First-principles data

monoclinic ZrO2, Ga replacing Zr (Ga_{Zr}), spin state with total moment 2 μB for defect charge +1 and 1 μB for defect charge 0, metastable form of the defect at charge +1; DD-r2SCAN (remark: the same atoms are lower as another defect; the host also self-traps holes; such values missed their lab check); Franck-Condon photoionization energy for hole release from charge +1 2.14 eV
bimolecular gas-phase insertion step SiF2 + BBr3 → BBr2SiBrF2; ωB97X-D3(BJ); ΔrS(298 K, 1 bar) -153.2 J/(mol K); ΔZPVE from reactants to products 7.7 kJ/mol
SiH2I2* dissociation to SiHI2* and H* on the Ni/Si-terminated NiSi(111) surface at a preadsorbed I coverage of 5.2 nm⁻², surface cell area 1.16 nm²; harmonic transition-state theory on optB88-vdW//rev-vdW-DF2 (remark: the same calculation in rev-vdW-DF2 missed its lab check on clean surfaces' barriers; the layer rearranges into a higher form than its reference, and a lower one may exist; an adsorbed state may be short-lived); log10(k_rev/s⁻¹) at 300 °C, per site at unit coverages 7.6
monoclinic InGaZnO4 (space group P2/m, no. 10), defect pair of W replacing In and Mg replacing Zn (W_{In}–Mg_{Zn}), Ga and Zn ordered in rows, charge +1, spin 1, on the In site with 6 O at a mean 2.19 Å, about C1 symmetry, nucleus: Ga with 5 O at 1.86 to 2.16 Å, 3.6 Å from the atom with the most spin; r2SCAN on HSE06 geometries (remark: sensitive to the k-mesh; rough, as it's sensitive to the k-mesh; the isotropic part lacks core polarization; in a test radical the isotropic part was over 25% off the all-electron value); A_iso(⁶⁹Ga) 15.0 MHz; ⁶⁹Ga anisotropic hyperfine parameter b (A∥ = a + 2b) 0.70 MHz
h-BN, defect pair of C replacing N and Be replacing B (C_{N}–Be_{B}), at the measured lattice, charge 0, spin 1, about C2v symmetry, nucleus: B with 3 N at 1.42 to 1.47 Å, 4.02 Å from the atom with the most spin, mean of 2 alike; HSE (remark: the ground state is unsure); nuclear quadrupole coupling constant of ¹¹B 3.67 MHz; quadrupolar asymmetry parameter ηQ 0.11; Voronoi atomic spin population ρ 0.008 electrons; atomic s spin population ρs (PAW sphere) 0.002 electrons; net p-electron spin within the atom's projector augmented-wave sphere 0.006 electrons
MFM capacitor at V = 0 (film: Pca21 Hf0.5Zr0.5O2 (001), both electrodes: TiN (111) with Ti termination), 8 cation planes thick, ordered alloy, rock-salt TiN strained to fit the film, single domain, polarization counted from cubic fluorite, with Al in place of all the outermost cations and 1/2 O removed for each outermost cation at its top interface, polarized away from the top interface, planes counted from the interface that the polarization points away from; r2SCAN+rVV10 (remark: not checked against measurements; the film became distorted at an interface); DOS(EF) of cation plane 7 0.044 per eV per cation; DOS(EF) of cation plane 8 0.30 per eV per cation
t-HfO2:Gd (P42/nmc) with 12.5% Gd on the cation sublattice and 3.12% charge-compensating V_O on the O sublattice, coherent with the (111) plane of the polar phase at -2% biaxial strain, in its own most stable orientation, one SQS supercell (Hf28Gd4O62); HSE06 on r2SCAN+rVV10 geometries (remark: the same calculation in r2SCAN+rVV10 missed its lab check; the tetragonal cell is distorted, and is tetragonal only on average); energy referenced to the polar Pca21 film -28.6 meV per formula unit
Re diffusion along the coincidence interface of Mo(001) with TiN(001), matched at 8:9 surface cells, rotated by 45°, TiN strained by -0.7% and -0.7%; GGA-PBEsol (remark: the same calculation in r2SCAN missed its lab check; an idealized interface); activation energy for diffusion along [010] (including any defect formation energy) 3.12 eV; activation energy for diffusion along [-100] (including any defect formation energy) 3.12 eV; activation energy difference relative to bulk diffusion, along the easiest direction -1.19 eV; segregation-corrected activation energy difference, Qgb + E_seg − Q_bulk (easiest direction) -1.84 eV
interstitial H near the interface of amorphous La2O3 on amorphous SiO2, 1.6 Å into the amorphous La2O3 from interface 2, bonded to 1 La + 1 O at charge +1, bonded to 3 La at charge -1; r²SCAN (remark: one site in one model; a metastable level in HSE06; the H stays a proton, with its electrons on the stack's own atoms; the same calculation in HSE06 missed its lab check); Et − Ev (0/-1), a-La2O3 1.15 eV
wurtzite BeO, B replacing Be (B_{Be}), spin state with total moment 1 μB for defect charge -2 and 0 μB for defect charge -3, metastable form of the defect at charge -3; HSE (remark: it has rearranged away from the named sites; one charge is never the lowest (negative U); such barriers missed their lab check, and real ones can be far lower); classical electron-capture energy barrier from the crossing of the configuration-coordinate curves, initial charge -2 0.06 eV; Marcus activation energy for electron capture by the defect in charge state -2 0.06 eV
AlN, defect pair of Zr replacing Al and B replacing Al (Zr_{Al}–B_{Al}), charge 0, spin 1/2, about C1 symmetry, nucleus: Al with 4 N at 1.87 to 1.91 Å, 3.03 Å from the atom with the most spin; r2SCAN on HSE06 geometries; ²⁷Al quadrupolar coupling constant -2.93 MHz; Voronoi atomic spin population ρ 0.013 electrons
bilayer of BiTeI (Te-Bi-I from the bottom) midway between AbC AbC and AbC BcA stacking, stacking sequence read from the bottom up, capital letters denote anions; rev-vdW-DF2 (remark: not checked against measurements); electrostatic potential jump from the vacuum below to the vacuum above -773.0 mV